Computed values

Formula; System; Theory; Remark; Molecular adsorption energy (negative if bound) [eV]
bare W(110); "Mo(C6H6)2 adsorbed on a full inhibitor layer of aniline (bound by aniline → C6H6N* + ½ H2; 2.7 per nm²), 1.48 nm² cell"; rev-vdW-DF2//r2SCAN+rVV10; "not checked against measurements; a structure isn't fully relaxed"; -0.67
amorphous MoO3 with an OH density of 4.1 nm⁻², as a model of native Mo oxide; "MoCl5 adsorbed on a full inhibitor layer of bis(dimethylamino)dimethylsilane (bound by SiMe2(NMe2)2 + H* → SiC4H12N* + C2H7N; 2.0 per nm²), less one molecule per cell,, slab cell with a surface area of 1.46 nm²"; HSE06-D3(BJ)//r2SCAN+rVV10; "not checked against measurements; it binds more strongly between the inhibitors; one patch of a glass that a learned potential made"; -1.44
Si0.5Ge0.5(100)-(2×1) with the dangling bond of each dimer atom saturated by one H; MoO2Cl2 adsorbed, slab cell with a surface area of 1.22 nm²; rev-vdW-DF2//r2SCAN+rVV10; "not checked against measurements; one random arrangement of the alloy"; -0.38
pristine TiN(100); "H2O adsorbed on a full inhibitor layer of butanal (bound by butanal → C4H7O* + ½ H2; 5.6 per nm²), slab cell with a surface area of 1.78 nm²"; RPBE//r2SCAN+rVV10; "r2SCAN+rVV10 missed its lab check on layers' densities and losses; includes a rearrangement of the surface"; -0.59
amorphous Al2O3 with 7.2 OH per nm²; "MoO2Cl2 adsorbed on a full inhibitor layer of trimethoxy(phenyl)silane (bound by SiPh(OMe)3 + H* → SiC8H11O2* + CH4O; 1.8 per nm²), 1.11 nm² cell"; optB88-vdW//r2SCAN+rVV10; "not checked against measurements; one patch of a glass that a learned potential made; the slab has a lower form"; -0.82
bare Pt(111) slab; "HfCl4 adsorbed on a full inhibitor layer of butanal (bound by butanal → C4H7O* + ½ H2; 5.4 per nm²), less one molecule per cell,, slab cell with a surface area of 1.67 nm²"; rev-vdW-DF2//r2SCAN+rVV10; "not checked against measurements; the reference layer relaxed to a lower form"; -0.81
bare Mo(110); "triisobutylaluminium adsorbed on a full inhibitor layer of (dimethylamino)trimethylsilane (bound by SiMe3(NMe2) → SiC5H14N* + ½ H2; 2.0 per nm²), less one molecule per cell,, 1.54 nm² cell"; r2SCAN+rVV10; not checked against measurements; -2.25
methylated a-SiO2 (SiOCH model) with 2.8 Si-CH3 and 1.4 OH per nm²; "tricarbonyl(trimethylenemethane)ruthenium adsorbed on a full inhibitor layer of (3-aminopropyl)triethoxysilane (bound by APTES + H* → SiC7H18NO2* + C2H6O; 0.7 per nm²), slab cell with a surface area of 1.45 nm²"; ωB97M-V//r2SCAN+rVV10; "not checked against measurements; one patch of a glass that a learned potential made; the slab may have a lower form"; -0.71